First-principles data

* Pd2Ni3GeSi3 (space group Amm2, no. 38): PBEsol (remark: without LO-TO splitting) highest-frequency Γ mode without LO–TO splitting 369 cm^-1
* Ba4IrO6 (space group R-3c, no. 167), Rb-for-Ba substitution (Rb_Ba) (8-fold site), 1 in 16: r2SCAN a-axis length 10.27 Å, unit-cell edge length c 12.65 Å, avg. dopant–NN distance (8 neighbors) 2.918 Å, per-atom volume change ΔV/V0 0.715 %
* ZnCd2Hg2Se2Te3 (space group Cm, no. 8): PET-OMAD-S (machine-learned potential) polycrystalline shear wave velocity 1.501 km s⁻¹, elastic Debye temperature θD 160.7 K
* TiAgZn6 (space group P4/mmm, no. 123), Mg-for-Ti substitution (Mg_Ti), 1 in 4: PBEsol substitution energy 0.98 eV
* Y5SnSe4 (space group I4/m, no. 87), Te-for-Se substitution (Te_Se), 1 in 12: r2SCAN+SOC average DOS within approximately ±0.4 eV of the Fermi level 0.410 states/eV per atom
* Zr2Ni4GaSb (space group P-3m1, no. 164), neutral Ga vacancy (V_Ga), 32-atom cell, from the pure elements: r2SCAN defect formation enthalpy ΔHf 3.47 eV
* LaAuO3 (space group P21/m), (100) surface, 11.4 Å film: r2SCAN conduction band minimum below the vacuum level 2.39 eV
* TiCo3 (space group P6_3/mmc, no. 194), (0001) slab, 6.2 Å film: PBEsol+SOC surface energy 2.60 J m-2
* RuIr5 (space group Cmmm), (100) surface, 7.6 Å film: LDA (remark: doubtful: it includes the strain energy of another functional's geometry) surface energy 4.05 J m-2
* dicobalt germanide (space group P4/nmm, no. 129), (001) slab, 11.7 Å film: SevenNet-l3i5 (machine-learned potential) surface energy 1.21 J m-2
* Sc2ZrN3, (001) film, about 10 Å thick ({110} on the underlying cubic axes), with In for the outermost Sc: HISS average DOS within approximately ±0.2 eV of the Fermi level 0.164 states/eV per atom
* SrCa2Te3 (space group P-3m1, no. 164), (10-10) slab, 11.8 Å film: HSE06 surface energy 0.89 J m-2
* CaCu2O4 (space group Pmna, no. 53), P-for-O substitution (P_O) (site 1 of 2), 1 in 16: LDA net magnetic moment of the simulation cell (spin only) 1 μ_B, max. atomic spin moment ms 0.439 μ_B
* CrSeI (space group P2_1/m, no. 11), S-for-Se substitution (S_Se), 1 in 8: DD-r2SCANH theoretical largest energy gap near the Fermi level 1.409 eV, theoretical gap between the highest occupied and lowest unoccupied levels 1.409 eV, net magnetic moment of the simulation cell (spin only) 24 μ_B, max. atomic spin moment ms 3.289 μ_B
* Pb2Sn2SSe3 (space group P4mm), Bi substituting for Se (site 2 of 3), 1 in 12: LDA (remark: doubtful) net magnetic moment of the simulation cell (spin only) 0.000 μ_B, max. atomic spin moment ms 0.000 μ_B
* CsFeGaF6 (space group P312, no. 149), (11-20) slab, 8.1 Å film: PBEsol max. atomic spin moment ms 3.477 μ_B